DFT results

| formula | space group | theory | result |
|---|---|---|---|
| BaLi3NaB6O12 | R-3 | DFT (r2SCAN) | 5p orbital population per Ba atom (occupied states) 5.9; mean energy of the filled barium 5p states measured from the valence band edge -10.48 eV; 2p orbital population per B atom (occupied states) 1.1; mean energy of the filled boron 2p states measured from the valence band edge -4.92 eV; 2p orbital population per O atom (occupied states) 5.0; mean energy of the filled oxygen 2p states measured from the valence band edge -2.72 eV |
| ZnLa2O4 | C2/m | DFT (r2SCAN) | 2p orbital population per O atom (occupied states) 4.9; mean energy of the filled oxygen 2p states measured from the valence band edge -1.40 eV |
| Sc6CoBr10 | P-1 | r²SCAN+rVV10 | 3d orbital population per Co atom (occupied states) 7.8; mean energy of the filled cobalt 3d states measured from the valence band edge -1.91 eV; 3d orbital population per Sc atom (occupied states) 1.8; mean energy of the filled scandium 3d states measured from the valence band edge -2.53 eV; 4p orbital population per Br atom (occupied states) 5.4; mean energy of the filled bromine 4p states measured from the valence band edge -4.54 eV |
| Co2Ti3SbP6O24 | P1 | r²SCAN+U | 5p orbital population per Sb atom (occupied states) 1.3; mean energy of the filled antimony 5p states measured from the valence band edge -6.61 eV; 3p orbital population per P atom (occupied states) 1.0; mean energy of the filled phosphorus 3p states measured from the valence band edge -7.56 eV; 2p orbital population per O atom (occupied states) 5.0; mean energy of the filled oxygen 2p states measured from the valence band edge -5.35 eV |
| MoNb6Ta2 | P-1 | DFT (r2SCAN) | 5d orbital population per Ta atom (occupied states) 3.9; band center ε_5d − E_F of occupied Ta states -1.69 eV; 4d orbital population per Nb atom (occupied states) 4.2; band center ε_4d − E_F of occupied Nb states -1.73 eV; 4d orbital population per Mo atom (occupied states) 5.2; band center ε_4d − E_F of occupied Mo states -1.94 eV |
| Ni2CoFe3P6O24 | R3 | r²SCAN+U | 3d orbital population per Ni atom (occupied states) 8.1; band center ε_3d − E_F of occupied Ni states -2.77 eV; 3d orbital population per Co atom (occupied states) 6.7; band center ε_3d − E_F of occupied Co states -4.70 eV; 3d orbital population per Fe atom (occupied states) 5.6; band center ε_3d − E_F of occupied Fe states -5.72 eV |
| Co2NiLi3O6 | C2/m | r²SCAN+U | 3d orbital population per Ni atom (occupied states) 8.1; mean energy of the filled nickel 3d states measured from the valence band edge -3.75 eV; 3d orbital population per Co atom (occupied states) 7.2; mean energy of the filled cobalt 3d states measured from the valence band edge -2.34 eV; 2p orbital population per O atom (occupied states) 5.1; mean energy of the filled oxygen 2p states measured from the valence band edge -3.62 eV |
| Zn2Pt2Ba3 | Immm | DFT (r2SCAN) | 5p orbital population per Ba atom (occupied states) 6.0; band center ε_5p − E_F of occupied Ba states -14.03 eV; 5d orbital population per Pt atom (occupied states) 9.5; band center ε_5d − E_F of occupied Pt states -2.82 eV; 3d orbital population per Zn atom (occupied states) 10; band center ε_3d − E_F of occupied Zn states -7.48 eV |
| PrAl3(BO3)4 | C2/c | DFT (r2SCAN) | 5d orbital population per Pr atom (occupied states) 1.1; mean energy of the filled praseodymium 5d states measured from the valence band edge -3.01 eV; 3p orbital population per Al atom (occupied states) 0.7; mean energy of the filled aluminum 3p states measured from the valence band edge -4.63 eV; 2p orbital population per B atom (occupied states) 1.0; mean energy of the filled boron 2p states measured from the valence band edge -4.76 eV |
| LiUO5B | P21/c | DFT (r2SCAN) | 2p orbital population per O atom (occupied states) 4.6; mean energy of the filled oxygen 2p states measured from the valence band edge -2.53 eV |
| BaSi2O2N2 | Pbcn | DFT (r2SCAN) | 5p orbital population per Ba atom (occupied states) 5.9; mean energy of the filled barium 5p states measured from the valence band edge -11.26 eV; 3p orbital population per Si atom (occupied states) 1.1; mean energy of the filled silicon 3p states measured from the valence band edge -4.43 eV; 2p orbital population per O atom (occupied states) 5.3; mean energy of the filled oxygen 2p states measured from the valence band edge -2.31 eV |
| Pu2Ra2O7 | Imma | r²SCAN+U | 6d orbital population per Pu atom (occupied states) 1.6; mean energy of the filled plutonium 6d states measured from the valence band edge -3.35 eV; 5f orbital population per Pu atom (occupied states) 4.6; mean energy of the filled plutonium 5f states measured from the valence band edge -1.93 eV; 2p orbital population per O atom (occupied states) 4.8; mean energy of the filled oxygen 2p states measured from the valence band edge -2.48 eV |
| WZrCu6S8 | F-43m | DFT (r2SCAN) | 3d orbital population per Cu atom (occupied states) 9.7; mean energy of the filled copper 3d states measured from the valence band edge -2.13 eV; 4d orbital population per Zr atom (occupied states) 3.2; 5d orbital population per W atom (occupied states) 4.9; 3p orbital population per S atom (occupied states) 4.6; mean energy of the filled sulfur 3p states measured from the valence band edge -3.41 eV |
| AlCo2Mg3La2 | Cm | DFT (r2SCAN) | 3p orbital population per Al atom (occupied states) 2.6; band center ε_3p − E_F of occupied Al states -2.14 eV |
| MgY2GeC | P4/mmm | DFT (r2SCAN) | 4d orbital population per Y atom (occupied states) 2.0; 4s orbital population per Ge atom (occupied states) 1.5; band center ε_4s − E_F of occupied Ge states -8.16 eV; 4p orbital population per Ge atom (occupied states) 3.4; band center ε_4p − E_F of occupied Ge states -1.93 eV; 2p orbital population per C atom (occupied states) 3.7 |
| V2Te2O9 | P21/c | DFT (r2SCAN) | 3d orbital population per V atom (occupied states) 2.9; mean energy of the filled vanadium 3d states measured from the valence band edge -3.41 eV; 5s orbital population per Te atom (occupied states) 1.4; mean energy of the filled tellurium 5s states measured from the valence band edge -7.94 eV; 5p orbital population per Te atom (occupied states) 1.8; mean energy of the filled tellurium 5p states measured from the valence band edge -4.30 eV |
| Ba5Ga5Pb | P-6m2 | DFT (r2SCAN) | 6s orbital population per Pb atom (occupied states) 1.8; band center ε_6s − E_F of occupied Pb states -7.75 eV; 6p orbital population per Pb atom (occupied states) 4.3; band center ε_6p − E_F of occupied Pb states -0.93 eV |
| Rh3Y2Ge | P63/mmc | DFT (r2SCAN) | 4d orbital population per Y atom (occupied states) 2.1; band center ε_4d − E_F of occupied Y states -2.37 eV; 4d orbital population per Rh atom (occupied states) 8.3; band center ε_4d − E_F of occupied Rh states -2.48 eV; 4s orbital population per Ge atom (occupied states) 1.3; band center ε_4s − E_F of occupied Ge states -9.46 eV |
| YbGeBr4 | P2/m | r²SCAN+rVV10 | 4p orbital population per Ge atom (occupied states) 1.4; mean energy of the filled germanium 4p states measured from the valence band edge -6.00 eV; 4p orbital population per Br atom (occupied states) 5.3; mean energy of the filled bromine 4p states measured from the valence band edge -5.07 eV |
| ZrCrZn11 | C2/m | DFT (r2SCAN) | 4d orbital population per Zr atom (occupied states) 3.8; band center ε_4d − E_F of occupied Zr states -1.87 eV; 3d orbital population per Cr atom (occupied states) 5.4; band center ε_3d − E_F of occupied Cr states -2.08 eV; 3d orbital population per Zn atom (occupied states) 10; band center ε_3d − E_F of occupied Zn states -7.80 eV |
| VKP2S7 | C2 | DFT (r2SCAN) | 3p orbital population per K atom (occupied states) 6.0; mean energy of the filled potassium 3p states measured from the valence band edge -13.83 eV; 3d orbital population per V atom (occupied states) 3.6; mean energy of the filled vanadium 3d states measured from the valence band edge -1.68 eV; 3p orbital population per P atom (occupied states) 2.8; 3p orbital population per S atom (occupied states) 4.6 |
| Bi2Sc2Ba | I4/mmm | r²SCAN+rVV10 | 5p orbital population per Ba atom (occupied states) 6.0; band center ε_5p − E_F of occupied Ba states -14.50 eV; 3d orbital population per Sc atom (occupied states) 1.9; band center ε_3d − E_F of occupied Sc states -1.52 eV; 6s orbital population per Bi atom (occupied states) 1.7; band center ε_6s − E_F of occupied Bi states -11.07 eV |
| Sr2GaBr | P21/m | r²SCAN+rVV10 | 4s orbital population per Ga atom (occupied states) 1.4; band center ε_4s − E_F of occupied Ga states -5.82 eV; 4p orbital population per Ga atom (occupied states) 3.2; band center ε_4p − E_F of occupied Ga states -1.33 eV; 4p orbital population per Br atom (occupied states) 5.7; band center ε_4p − E_F of occupied Br states -6.22 eV |
| SrLaZn4 | Imm2 | DFT (r2SCAN) | 5d orbital population per La atom (occupied states) 3.0; band center ε_5d − E_F of occupied La states -1.75 eV; 4f orbital population per La atom (occupied states) 0.2; band center ε_4f − E_F of occupied La states -1.04 eV; 3d orbital population per Zn atom (occupied states) 10; band center ε_3d − E_F of occupied Zn states -7.23 eV |